AlB2-type MnB2, neutral hydrogen at an interstitial site, simulation box of 24 atoms | DFT (PBEsol) | density of electronic states g(E) within roughly 0.4 eV on either side of the Fermi level 0.349 states/eV per atom | spin polarisation in the vicinity of the Fermi level 5.74 % | net spin magnetization integrated over the cell 0.154 μ_B | largest single-site spin moment (m_max) 2.157 μ_B
ordered In0.5Ga0.5Sb in P-4m2, No. 115, indium-site germanium, x_Ge = 25% | r2SCAN meta-GGA | lattice constant a 4.470 angstrom | lattice constant c 12.71 angstrom | average distance from the dopant site to its 4 nearest neighbors 2.729 angstrom | relative change in volume per atom -0.683 %
rhombohedral CrBr3, nanosheet, 1L | LAK | ionisation energy 7.1 eV
Cr3Ti3S in Cm, No. 8 | PET-OMat-S (machine-learned potential) | volume per atom 14 Å3/atom